DFT results

Q: What does DFT-PBE give for a sheet of Pt2SSe3 (isotropic in-plane strain of +4.8%) (remark: doubtful)?
A: The IP is 5.87 eV.

Task: estimate the DFT-PBE result for In2GaAlAs4 (Pmm2) (+0.5% (100) biaxial strain).
Answer: maximum first-shell bond length around indium 2.662 Å and εzz (z normal to the (100) plane) -0.316 %

Task: estimate the PET-MAD-S 1.6 (machine-learned potential) result for Si4GeSn3 (P2) (uniaxially strained by +3% along [010]).
Answer: strain energy 4.925 meV/atom and uniaxial stress (+ tensile, − compressive) 2.097 GPa

Task: estimate the hybrid DFT (HSE06) result for HfTiZr2O8 (P-42m) (-1.5% uniaxial strain along [001]).
Answer: calculated minimum direct band gap 5.079 eV

Q: What does RPBE give for Fe5Co4Pd (P4/m)?
A: The net magnetization is 2.09 μB/atom.

Task: estimate the HSE06@PBE result for InGaO3 (R-3) (-0.8% (0001) biaxial strain).
Answer: calculated minimum direct band gap 3.523 eV
When unstrained InGaO3 (β-Ga2O3 type, C2/m) is measured, the band gap is 3.3 eV (approximate).

Q: What does DFT-PBE give for ScTaFe2 (Fm-3m) (same cell size and shape as TiTaFe2)?
A: The calculated bandgap energy is 0.00 eV.

Q: What does DFT (r2SCAN) give for a sheet of IrO2?
A: The work function is 6.67 eV.